r2SCAN+D3(BJ) run on TaMo₃Se₇Te (P3m1, No. 156), at p = 1.5 GPa finished: DOS within ~0.4 eV of EF = 0.219 states/eV per atom
r2SCAN run on CdB2SiO6 (R-3) (remark: without LO-TO splitting) finished: maximum zone-center phonon frequency (no LO-TO splitting) = 1263 cm-1